Q: What does r2SCAN give for InAlSn (space group Imm2)?
A: The net magnetic moment is 0.00 μB/atom.

Task: estimate the r2SCAN result for monoclinic BiInO4 (space group P21/c).
Answer: net magnetic moment 0.00 μB/atom

Q: What does r2SCAN give for Sc3RuC4 (space group Immm)?
A: The net magnetic moment is 0.00 μB/atom.

Q: What does r2SCAN give for cubic Br3Cs4Si (space group I-43m)?
A: The net magnetic moment is 0.00 μB/atom.

Task: estimate the r²SCAN+U+rVV10 result for monoclinic MnO7SeW (space group P21/c).
Answer: net magnetic moment 0.00 μB/atom

Q: What does r²SCAN+U+rVV10 give for trigonal F2SeW (space group P31m) (remark: the magnetic order is undecided)?
A: The net magnetic moment is 0.25 μB/atom.

Task: estimate the PBEsol result for tetragonal C4Co3FeLu4 (space group P-4m2).
Answer: net magnetic moment 0.00 μB/atom

Task: estimate the r2SCAN result for orthorhombic GaSiTi2 (space group Pmma).
Answer: net magnetic moment 0.00 μB/atom

Task: estimate the r2SCAN result for TcCo2Ru (space group P3m1) (remark: the magnetic order is undecided).
Answer: net magnetic moment 0.85 μB/atom

Task: estimate the r²SCAN+rVV10 result for monoclinic Se9V2 (space group C2/c).
Answer: net magnetic moment 0.00 μB/atom

Q: What does r²SCAN+U+rVV10 give for monoclinic O2SbTi (space group C2/c)?
A: The net magnetic moment is 0.00 μB/atom.

Q: What does r²SCAN+rVV10 give for monoclinic P4Ru3 (space group Pm)?
A: The net magnetic moment is 0.00 μB/atom.